Crystal & Space group & Case & Method & Remark & E$_{surf}$ [J m-2] & experiment \\
\hline
orthorhombic Zn$_{3}$SSe$_{2}$ (100) & No. 36 & film thickness 11.7 Å & revPBE & doubtful: it includes the strain energy of another functional's geometry & 0.24 & - \\
rhombohedral In$_{2}$CS (11$\bar{2}$0) & No. 160 & film thickness 7.6 Å & PET-OMAD-S (machine-learned potential) & - & 0.84 & - \\
orthorhombic LiBiI$_{4}$ (110) & No. 74 & film thickness 6.3 Å & GGA-PBE & - & 0.06 & - \\
SnGeSiN4 & P21/m & (010) surface, 7.8 Å film & GGA-PBE & doubtful: it includes the strain energy of another functional's geometry & 1.70 & - \\
trigonal GeSiCSn (11$\bar{2}$0) & No. 156 & film thickness 7.5 Å & rev-vdW-DF2 & doubtful: it includes the strain energy of another functional's geometry & 0.94 & - \\
galena (lead monosulfide) & No. 225 & (110) surface plane, film thickness 6.4 Å & GGA-PBEsol & doubtful: it includes the strain energy of another functional's geometry & 0.67 & - \\
cubic molybdenum monocarbide (MoC) & No. 216 & (110) surface plane, film thickness 11.5 Å & GGA-PBE & doubtful: it includes the strain energy of another functional's geometry & 1.76 & - \\
orthorhombic TiNbMo$_{2}$ (010) & No. 44 & film thickness 6.6 Å & MACE-MPA-0 (machine-learned potential) & - & 2.42 & - \\
tetragonal Ru$_{2}$PtNi (110) & No. 99 & film thickness 3.8 Å & GGA-PBEsol & doubtful: it includes the strain energy of another functional's geometry & 2.81 & - \\
Ti4O5 & I4/m & (100) surface, 9.9 Å film & r2SCAN+D3(BJ)-ATM & - & 1.71 & - \\
TiHfCN & P4/mmm & (110) surface, 8.9 Å film & GGA-PBE & - & 1.43 & - \\
InGaPAs & P3m1 & (11-20) surface, 8.3 Å film & GGA-PBEsol & doubtful: it includes the strain energy of another functional's geometry & 0.57 & - \\
rhombohedral elemental antimony (11$\bar{2}$0) & - & film thickness 6.6 Å & GGA-PBE & - & 0.40 & - \\
orthorhombic nickel monosilicide (001) & No. 62 & film thickness 11.3 Å & RPBE & doubtful: it includes the strain energy of another functional's geometry & 1.91 & - \\
tetragonal silicon(IV) oxide (SiO$_{2}$) & No. 82 & (110) surface plane, film thickness 6.3 Å & BKS (force field) & doubtful & 2.48 & SiO2 (amorphous, fused silica): mean surface energy 0.3 J/m² (approximate, solid-vapour) \\
hexagonal HfMoN$_{2}$ (11$\bar{2}$0) & No. 187 & film thickness 5.4 Å & PET-OMAD-S (machine-learned potential) & - & 1.26 & - \\
rhombohedral Li$_{4}$Cu$_{2}$AgAl (11$\bar{2}$0) & No. 166 & film thickness 6.4 Å & PET-OMat-S (machine-learned potential) & - & 0.74 & - \\
orthorhombic ordered NbAs$_{0.5}$P$_{0.5}$ (010) & No. 44 & film thickness 3.4 Å & GGA-PBE & doubtful: it includes the strain energy of another functional's geometry & 1.78 & - \\
monoclinic ordered Ge$_{0.5}$Si$_{0.5}$O$_{2}$ (010) & No. 14 & film thickness 10.9 Å & r2SCAN+D3(BJ)-ATM & - & 1.41 & - \\
monoclinic Sn$_{5}$Sb (010) & No. 8 & film thickness 9.1 Å & GGA-PBE & - & 0.36 & - \\
tetragonal CuZnAl$_{4}$ (100) & No. 97 & film thickness 12.4 Å & AM05 & - & 1.38 & - \\
tetragonal Ti$_{4}$NbN$_{5}$ (100) & No. 87 & film thickness 6.8 Å & GGA-PBE & - & 1.74 & - \\
KScSTe & R3m & (11-20) surface, 6.1 Å film & GGA-PBEsol & doubtful: it includes the strain energy of another functional's geometry & 0.54 & - \\
orthorhombic Co$_{2}$Pd (001) & No. 71 & film thickness 4.0 Å & MEAM (force field) & - & 2.01 & - \\
Ta2TiC3 & Immm & (001) surface, 9.4 Å film & GGA-PBE & - & 3.63 & - \\
cubic NiP2 & Pa-3 & (001) surface, 13.5 Å film & LDA+U & doubtful: it includes the strain energy of another functional's geometry & 0.97 & - \\
orthorhombic Zn$_{3}$SO$_{2}$ (110) & No. 36 & film thickness 15.3 Å & MACE-MPA-0 (machine-learned potential) & - & 0.50 & - \\
tetragonal YInN$_{2}$ (110) & No. 123 & film thickness 4.8 Å & GGA-PBE & - & 0.77 & - \\
RuNi & P4/mmm & (110) surface, 9.1 Å film & SevenNet-l3i5 (machine-learned potential) & - & 2.24 & - \\
L10 NiFe (110) & - & film thickness 5.3 Å & RPBE & doubtful: it includes the strain energy of another functional's geometry & 2.44 & - \\
TiTaAl2 & Pmmm & (110) surface, 9.3 Å film & r²SCAN & doubtful: it includes the strain energy of another functional's geometry & 1.96 & - \\
ReSTe & F-43m & (001) surface, 10.2 Å film & GGA-PBE & - & 0.50 & - \\